DFT results

PBEsol ΔSCF on r²SCAN+rVV10 geometries run on hydroxylated (-111) face of monoclinic-phase HfO2 bearing 2.3 terminal and 2.3 bridging OH groups per square nanometer, surface Hf atom (bonded to 6 O, and to Cl of the adsorbate; 1.9 Å below the adsorbate-free surface's top heavy atom; one of 2 alike) beside intact adsorbed TiCl4, 0.76 nm⁻² coverage (remark: its lab check passed, but had no case like this; a bond of the surface opens; less sure for a transition metal in a compound) finished: Hf 4f7/2 relative binding energy (substrate line set to zero) = 0.00 eV